Mn6SiB2(110) surface (Immm); DFT (r2SCAN); surface energy: 2.2 J/m2
MnNi6Ge6 (P6/mmm); DFT (r2SCAN); volume: 13 Å³/atom